Simulation summary

GaHg (space group P2₁3) / PET-OMAD-S (machine-learned potential) / ΔEf 0.1 eV atom⁻¹
AlC (space group P63/mmc) / PBEsol / ΔEf 0.5 eV atom⁻¹
In₃NP₂ (space group P3m1) / PBE / ΔEf 0.0 eV atom⁻¹
Co3Cu2Si (space group P4332) / PBE / ΔEf 0.0 eV atom⁻¹
Fe₂Ni (space group Fd3̄m) / r²SCAN (remark: doubtful: it includes the strain energy of another functional's geometry) / ΔEf 0.2 eV atom⁻¹
TiNb₂CN₂ (space group P3m1) / PET-OMAD-S (machine-learned potential) / ΔEf -1.2 eV atom⁻¹
NiFe (space group P2/m) / SevenNet-l3i5 (machine-learned potential) / ΔEf -0.1 eV atom⁻¹
zirconium sulfocarbide MAX phase / optB86b-vdW (remark: doubtful: it includes the strain energy of another functional's geometry) / ΔEf -1.5 eV atom⁻¹
TiBiFe₂O₆ (space group R3) / revPBE (remark: doubtful: it includes the strain energy of another functional's geometry) / ΔEf -1.5 eV atom⁻¹
In₃P₂Sb (space group I4̄m2) / PBEsol / ΔEf -0.1 eV atom⁻¹
MgZn₂SeTe₂ (space group Cm) / PBEsol / ΔEf -0.6 eV atom⁻¹
AuCuSn₈ (space group C222) / PET-OMat-S (machine-learned potential) / ΔEf 0.0 eV atom⁻¹
PtRu₆CuAl₈ (space group Pmmm) / SevenNet-l3i5 (machine-learned potential) / ΔEf -0.7 eV atom⁻¹
In3AlB2N6 (space group Amm2) / rev-vdW-DF2 / ΔEf 0.0 eV atom⁻¹
ZnBiAlS₄ (space group I4̄) / PET-MAD-S 1.6+D3(BJ) (machine-learned potential) / ΔEf -0.8 eV atom⁻¹
KGaCuAs₂ (space group P4̄m2) / PET-OMAD-S (machine-learned potential) / ΔEf -0.2 eV atom⁻¹